{"formula": "Si", "case": "S–Sb complex (S(Si)–Sb(Si)), charge 0, spin 1/2, about C3v symmetry, nucleus: Sb with 3 Si at 2.54 Å, part of the defect, 3.87 Å from the atom with the most spin", "xc": "PBEsol on HSE06 geometries", "remark": "the cell is far too small for this state; rough, as it's sensitive to the k-mesh; the isotropic part lacks core polarization; in a test radical the isotropic part was over 25% off the all-electron value", "isotropic ¹²¹Sb hyperfine coupling constant [MHz]": 291, "anisotropic HFCC A_dip(¹²¹Sb) (with A∥ = A_iso + 2A_dip) [MHz]": 1.35}